Simulation summary

tetragonal Ga₂Mn₃V₃N₂ (P4̄m2, tetragonal), -0.5% biaxial strain in the (110) plane by PBE -> total magnetic moment per atom 0.38 μB/atom
hexagonal RuWO₄ (P6̄m2, hexagonal) by PBE+D3(BJ) -> total magnetic moment per atom 0.12 μB/atom
hexagonal manganese diboride (MnB₂) (P6/mmm, hexagonal) by r²SCAN (remark: not the ground state) -> total magnetic moment per atom 0.97 μB/atom; vs expt.: saturation moment per atom = 0.19 μB (per Mn atom, corrected for Mn3B4 impurity)
hexagonal Fe₂SeTe (P6̄m2, hexagonal) by PBE -> total magnetic moment per atom 0.83 μB/atom
cubic Mo₂KO₄ (Fd3̄m, cubic) by SCAN (remark: not the ground state) -> total magnetic moment per atom 0.71 μB/atom
tetragonal RuTiSr₂O₆ (P4/mmm, tetragonal), at 6 GPa by PBEsol (remark: doubtful) -> total magnetic moment per atom 0.05 μB/atom
orthorhombic PtCr₄Si (Pccm, orthorhombic) by PBE -> total magnetic moment per atom 0.00 μB/atom
SrRuO3 (Imma) by SCAN -> total magnetic moment per atom 0.00 μB/atom; vs expt.: SrRuO3 (orthorhombic perovskite, Pnma): saturation moment per atom = 0.28 μB
orthorhombic NiPtFeMn (Pmm2, orthorhombic), +3% biaxial strain in the (010) plane, other dimensions held by PBE (remark: doubtful) -> total magnetic moment per atom 0.00 μB/atom
BaMn2HfO6 (R3) by PBE -> total magnetic moment per atom 0.20 μB/atom
orthorhombic Tl₃Ni₂O₄ (Fddd, orthorhombic) by r²SCAN -> total magnetic moment per atom 0.09 μB/atom
monoclinic V₃Te₄ (C2/m, monoclinic) by PBEsol -> total magnetic moment per atom 0.29 μB/atom
orthorhombic WVO₅ (Pmm2, orthorhombic) by PBE -> total magnetic moment per atom 0.09 μB/atom
trigonal FeMnTe₂ (P3̄m1, trigonal), +1% uniaxial strain along [0001], other dimensions held by LDA -> total magnetic moment per atom 1.27 μB/atom
NiBr2 (R-3m) by r²SCAN -> total magnetic moment per atom 0.67 μB/atom
cubic RuAlO₃ (Pm3̄m, cubic) by HSE06 (remark: not the ground state; doubtful) -> total magnetic moment per atom 1.00 μB/atom
hexagonal ZnCo (P6̄m2, hexagonal), +1.5% biaxial strain in the (0001) plane by PBEsol -> total magnetic moment per atom 0.62 μB/atom
hexagonal RhMnGe (P6̄2m, hexagonal), -1% uniaxial strain along [1-100] by PBEsol -> total magnetic moment per atom 1.28 μB/atom
FeVCl₆, sheet by revPBE -> total magnetic moment per atom 0.38 μB/atom
rhombohedral FeRuBi₂O₆ (R3, rhombohedral), -2% biaxial strain in the (0001) plane by r²SCAN -> total magnetic moment per atom 0.48 μB/atom
Co3InN (Pm-3m), +2% uniaxial strain along [111], other dimensions held by PBE -> total magnetic moment per atom 0.59 μB/atom
WVS2Se2 (P-6m2) by optB88-vdW -> total magnetic moment per atom 0.12 μB/atom
cubic TlMn₃O₄ (Fm3̄m, cubic) by PBE+U -> total magnetic moment per atom 1.52 μB/atom
tetragonal BaMnPBi (I4̄m2, tetragonal), on the lattice of BaMnPSb by PBE -> total magnetic moment per atom 0.00 μB/atom